First-principles data

Formula  Space group  Method  Log moment slope with log volume  Hydrostatic bulk modulus [GPa]
TiTa3Mn4  P4/mmm  r2SCAN  10.5  230
tetragonal NiRuIr6  No. 123  r2SCAN  5.55  343